Calculated properties

According to DFT (PBE), CeKNi2Sb2 in P-3m1 has an atomic volume of 25.8 Å³ per atom.